rev-vdW-DF2 gives ordered GaTe0.375Se0.625 in P3m1, #156 (+4.5% (0001) biaxial strain, out-of-plane dimension fixed) a computed band gap of 0.00 eV. HSE06 gives Ta2SnO6 in C2/m, #12 (-2.4% (001) biaxial strain, out-of-plane dimension fixed) a computed band gap of 2.93 eV.